Computed values

an added oxygen atom in amorphous Ti₃₅Al₁₅N₅₀ (mean over cells, most stable site half filled in equilibrium with ideal triplet O2 gas) was studied in PBEsol on rescaled r2SCAN geometries (remark: not checked against measurements; a most stable site has a host atom moved to another place, and a lower one may have been missed; a learned potential made the glass), where its common logarithm of the gas pressure p (bar) at 25 °C equals -156.4, its common logarithm of the gas pressure p (bar) at 100 °C equals -123.0 and its common logarithm of the gas pressure p (bar) at 400 °C equals -64.0.
Within PBEsol on rescaled r2SCAN geometries, an extra H atom in amorphous WSi2 (mean over cells, most stable site half filled in equilibrium with ideal H2 gas) (remark: not checked against measurements; a cell of the glass isn't fully settled; a learned potential made the glass) is found to have a common logarithm of the gas pressure p (bar) at 25 °C of 2.2, a common logarithm of the gas pressure p (bar) at 100 °C of 3.1 and a common logarithm of the gas pressure p (bar) at 400 °C of 4.7.
Within RPBE on rescaled r2SCAN geometries, an added fluorine atom in amorphous Ta₃₆Si₁₄N₅₀ (mean over cells, most stable site half filled in equilibrium with ideal F2 gas) (remark: not checked against measurements; a cell of the glass isn't fully settled; a learned potential made the glass) is found to have a common logarithm of the gas pressure p (bar) at 25 °C of -103.5, a common logarithm of the gas pressure p (bar) at 100 °C of -80.9 and a common logarithm of the gas pressure p (bar) at 400 °C of -40.9.
Within RPBE on rescaled r2SCAN geometries, an added oxygen atom in amorphous Ta₅₀N₃₂O₁₈ (mean over cells, most stable site half filled in equilibrium with ideal triplet O2 gas) (remark: not checked against measurements; a learned potential made the glass) is found to have a common logarithm of the gas pressure p (bar) at 25 °C of -108.3, a common logarithm of the gas pressure p (bar) at 100 °C of -84.6 and a common logarithm of the gas pressure p (bar) at 400 °C of -42.7.